compound & space group & method & calculated lowest direct bandgap [eV] \\
\hline
Cs$_{2}$FI & R-3m, No. 166 & DFT (LDA) & 3.176 \\